compound  symmetry  method  result
NaSc4F12  #139  r²SCAN  Drude plasma energy ħΩ_p 1.16 eV; Fermi velocity vF (rms) 1.65 ×10⁵ m/s; figure of merit ρ0λ 65.4 ×10⁻¹⁶ Ω m²; plasma frequency along the direction where it is lowest 0.45 eV; highest plasma frequency ωp in any direction 1.38 eV; electrical resistivity times electron mean free path (ρ·λ) for transport along the best axis 48.1 ×10⁻¹⁶ Ω m²
NaV3O7  #5  r2SCAN+U  conduction-band effective mass along b 1.9 m0; electron effective mass along a direction 7° from [100] 3.0 m0; electron effective mass along a direction 7° from the reciprocal axis c* 5.0 m0
AgCoCl3  #15  r2SCAN+U+rVV10  dNN(Co–Cl) 2.25 Å; dNN(Ag–Cl) 2.62 Å
NpO2(NO3)2·3H2O  #2  r2SCAN+rVV10  average Bader volume per Np atom 14.4 Å^3; average Bader volume per N atom 5.5 Å^3; average Bader volume per H atom 1.8 Å^3; average Bader volume per O atom 15.4 Å^3
Mg2Zr2C  #166  r²SCAN  average Bader volume per Mg atom 24.4 Å^3; average Bader volume per Zr atom 18.0 Å^3; average Bader volume per C atom 14.7 Å^3
Y2Pt4Ga3Ge  P-4m2  r²SCAN  enthalpy of formation -1.02 eV/atom
TlInSiF6  #156  r2SCAN shifted to the HSE06 gap+SOC  refractive index at 589 nm (E ⊥ c) 1.79; index of refraction for c-polarized light (589 nm) 1.77
Ba4Au3Ge  #25  r²SCAN  PDOS(EF) of barium 5d orbitals per eV per atom of Ba 0.69; PDOS(EF) of gold 5d orbitals per eV per atom of Au 0.047; PDOS(EF) of germanium 4s orbitals per eV per atom of Ge 0.022; PDOS(EF) of germanium 4p orbitals per eV per atom of Ge 0.66
Y2CoRh  #123  r2SCAN+SOC  anisotropy constant K -0.25 MJ/m³; magnetocrystalline anisotropy energy -0.12 meV per magnetic atom
V12PdSn3  #47  r²SCAN  V 3d orbital occupancy per atom 4.0; centroid of the occupied V 3d PDOS (EF = 0) -1.50 eV; Pd 4d orbital occupancy per atom 9.1; centroid of the occupied Pd 4d PDOS (EF = 0) -4.12 eV; Sn 5s orbital occupancy per atom 1.3; centroid of the occupied Sn 5s PDOS (EF = 0) -8.63 eV
BaCa2(AsO4)2  #148  r²SCAN  bandgap pressure coefficient αP 62.0 meV/GPa; computed volume deformation potential of the band gap aV -5.46 eV; hydrostatic bulk modulus 88.1 GPa
W2MnB2  P4/mbm  r²SCAN  Drude plasma energy ħΩ_p 4.08 eV; Fermi velocity vF (rms) 4.60 ×10⁵ m/s; figure of merit ρ0λ 15.3 ×10⁻¹⁶ Ω m²; plasma frequency along the direction where it is lowest 3.66 eV; highest plasma frequency ωp in any direction 4.27 eV; electrical resistivity times electron mean free path (ρ·λ) for transport along the best axis 14.3 ×10⁻¹⁶ Ω m²